tetragonal hafnium zirconium oxide (HfZrO4) (P-4m2), (100) in-plane biaxial strain of -1.2% | PET-MAD-S 1.6 (machine-learned potential) | strain energy: 3.160 meV per atom | mean in-plane normal stress in the tension-positive convention: -3.882 GPa
rhombohedral Zn4MgS3Se2 (R3m), uniaxial [1-100] strain of +1.2% | PET-MAD-S 1.6 (machine-learned potential) | strain energy: 0.742 meV per atom | tension-positive uniaxial stress: 0.947 GPa